Calculated properties

r2SCAN ΔSCF on r2SCAN+rVV10 geometries run on bare RuAl (110) substrate, surface Ru atom (bonded to 6 Al and 4 Ru, and to S of the adsorbate; 0.1 Å above the adsorbate-free surface's top heavy atom) beside reacted EtSH (split into C2H5S (on Ru) and H (on Ru)), 1.00 nm⁻² coverage (remark: its lab check passed, but had no case like this; other products may be lower) finished: XPS chemical shift of Ru 3d5/2 from the substrate component = 0.34 eV, Ru 3d5/2 XPS shift due to initial-state effects, measured from the substrate's own peak = 0.39 eV, final-state relaxation term in BE(Ru 3d5/2) − BE(substrate Ru 3d5/2) = -0.05 eV